crystal & space group & case & theory & conduction band minimum below the vacuum level [eV] & measured \\
\hline
(11$\bar{2}$0)-oriented anti-CdCl2-type Cs$_2$O surface & R$\bar{3}$m & 10.3 Å thick film & r2SCAN & 1.06 & Cs2O (R-3m): electron affinity = 0.6 eV \\